DFT results

r²SCAN+rVV10 predicts that K₂Cu₂PaSe₄ [C2/m] has a magnetic moment of 0.00 μB per atom.

DFT-r2SCAN predicts that MnTi₄N₅ [I4/mmm] has a magnetic moment of 0.00 μB per atom.

r²SCAN+U predicts that CaNiPtO₄ [Imma] has a magnetic moment of 0.00 μB per atom.

DFT-r2SCAN gives NpTi₄S₈ [R3̄m] a magnetic moment of 0.00 μB per atom.

r²SCAN+rVV10 predicts that K₂SrNpSe₄ [P2/m] has a magnetic moment of 0.00 μB per atom.

DFT-r2SCAN gives MnRhCuZn [I4̄m2] a magnetic moment of 0.00 μB per atom.

r²SCAN+U gives Sr2PuO5 [C2/c] a magnetic moment of 0.00 μB per atom.

DFT-r2SCAN gives YSc₂Al [Immm] a magnetic moment of 0.00 μB per atom.

r²SCAN+U predicts that Pb₂UF₈ [I4/mmm] has a magnetic moment of 0.18 μB per atom.

DFT-r2SCAN predicts that W₃CrB₄ [Amm2] has a magnetic moment of 0.23 μB per atom.

r²SCAN+rVV10 predicts that C₄H₁₂Cu₃N₂₀ [P1̄] has a magnetic moment of 0.08 μB per atom.

DFT-r2SCAN predicts that Y₂In [Pnma] has a magnetic moment of 0.29 μB per atom.

r²SCAN+rVV10 predicts that Tl2PbInBr6 [R3] has a magnetic moment of 0.00 μB per atom.

DFT-r2SCAN predicts that LiYb₂F₇ [Cmm2] has a magnetic moment of 0.00 μB per atom.

r²SCAN+rVV10 gives C8H10CuN6S2 [P-1] a magnetic moment of 0.00 μB per atom.

DFT-r2SCAN predicts that Li2NbF6 [P-31m] has a magnetic moment of 0.00 μB per atom.

r²SCAN+U predicts that RbK₂PuI₈ [P1̄] has a magnetic moment of 0.00 μB per atom.

DFT-r2SCAN gives KAgNpS3 [Cmcm] a magnetic moment of 0.50 μB per atom.

DFT-r2SCAN predicts that ordered Rb₀.₂₅K₀.₇₅O₂ [I4/mmm] has a magnetic moment of 0.00 μB per atom.

DFT-r2SCAN predicts that ZrTi₂ [Cmcm] has a magnetic moment of 0.00 μB per atom.

DFT-r2SCAN gives Nb₆VSn [Pm3̄] a magnetic moment of 0.09 μB per atom.

DFT-r2SCAN gives CrGa2Al8 [C2/m] a magnetic moment of 0.00 μB per atom.

DFT-r2SCAN predicts that Zr₄FeSe [Pnma] has a magnetic moment of 0.00 μB per atom.

r²SCAN+U predicts that β-Ni2As2O7 [C2/m] has a magnetic moment of 0.00 μB per atom.

DFT-r2SCAN gives TiVGeN [P3̄m1] a magnetic moment of 0.00 μB per atom.

r²SCAN+U+rVV10 predicts that CsCuPuCl₆ [C2] has a magnetic moment of 0.44 μB per atom.

DFT-r2SCAN predicts that Gd₂W₂O₉ [Cmcm] has a magnetic moment of 0.00 μB per atom.

r²SCAN+U gives RbBa₂Cr₂F₁₁ [I4/mmm] a magnetic moment of 0.00 μB per atom.

DFT-r2SCAN predicts that FeIr₅ [Amm2] has a magnetic moment of 0.52 μB per atom.

r²SCAN+U gives Na₃CeBr₆ [C2] a magnetic moment of 0.10 μB per atom.

DFT-r2SCAN gives EuHfAs₂ [R3̄m] a magnetic moment of 0.00 μB per atom.

DFT-r2SCAN gives Zr₅FeZn₄ [P4/mmm] a magnetic moment of 0.00 μB per atom.